Calculations on rocksalt RbF with BEEF-vdW yield an isotropic shear modulus of 12.1 GPa, an isotropic Young's modulus of 30.6 GPa, an isotropic Poisson's ratio of 0.264, an elastic constant C11 of 43.5 GPa, an elastic constant C12 of 10.6 GPa and an elastic constant C13 of 10.6 GPa. Experiment gives RbF (Fm-3m) a shear modulus of 13 GPa (rocksalt), a Young's modulus of 33.35 GPa (NaCl structure, polycrystal, 298 K, Voigt-Reuss-Hill average of single-crystal constants, from single-crystal elastic constants), a Poisson's ratio of 0.299 (rock salt, 295 K, Hill average of single-crystal constants, ultrasonic pulse), a C11 of 55.25 GPa (300 K) and a C12 of 14 GPa (NaCl type, single crystal, 298 K).
Calculations on monazite-type SmPO4 with PBEsol (remark: of the electrons alone, at long wavelengths) yield a refractive index of 1.89 and a birefringence of 0.0766.
With revPBE+D3, we obtain for barringerite (Fe2P) a lattice constant a of 5.719 Å and a lattice constant c of 3.374 Å. In experiments on it, a = 5.865, c = 3.456 Å (Fe2P type).
With r2SCAN-L, we obtain for 1T-ZrSe2 a volume of 26.7 Å³/atom.